First-principles data

With PBEsol, we obtain for thortveitite-type indium pyrosilicate (-3% (010) biaxial strain) an E(ε) − E(0) of 16.92 meV per atom and a mean in-plane normal stress in the tension-positive convention of -7.201 GPa. With r2SCAN, we obtain for hexagonal Al6Ga2Mn in No. 189 (uniaxial [0001] strain of -2%) an electronic DOS in a window of about ±0.2 eV centered on the Fermi energy of 0.273 states/eV per atom, an E(ε) − E(0) of 2.509 meV per atom and a uniaxial stress σ (positive in tension) of -2.564 GPa. Calculations on Ta5Al in C2/m (at 3 GPa) with BEEF-vdW yield a mean atomic volume of 17.7 Å³ per atom. Calculations on tetragonal Au2LaLi2 in No. 139 (+1.6% (001) biaxial strain) with r2SCAN yield an electronic DOS in a window of about ±0.2 eV centered on the Fermi energy of 0.453 states/eV per atom, an E(ε) − E(0) of 3.084 meV per atom and a mean in-plane normal stress in the tension-positive convention of 1.443 GPa. Calculations on monoclinic In2O4Yb in No. 12 (strained +3% in shear between [0001] and [1-100]) with HSE06 (remark: 4f levels left out) yield a calculated band-gap energy of 1.91 eV. Calculations on Pt3Ag5 in Cmmm (+6.75% shear strain between [100] and [010]) with HSE06 yield a calculated band-gap energy of 0.00 eV. With HSE06, we obtain for Nb2C in P-3m1 (+2% biaxial strain in the (11-20) plane) a mean atomic volume of 14.3 Å³ per atom. Calculations on SnIn6Te10 in R-3m with r²SCAN+D3(BJ) yield an electronic DOS in a window of about ±0.4 eV centered on the Fermi energy of 0.308 states/eV per atom.